r²SCAN+rVV10 gives a free-standing (001) film of 6 cation layers cut from polar orthorhombic (Pca21) ZrO2 (polar axis c, 1×2 cell, with 2 × (OH⁻ added on the positive face and H⁺ added on the negative face), doped with 1 Zn for Zr and 1 O vacancy per 53 Å² cell, dopants in the middle layers) (remark: not checked against measurements; the doped film is only metastable) a ⟨ECoN⟩ of Zn of 3.8, an average bond length around zinc of 2.016 Å, an average Bader charge on the zinc atoms of 1.35 e, a minimum Zn–oxygen vacancy separation of 2.24 Å and a bond-vector change averaged over bonds far from the dopants of 0.10 Å.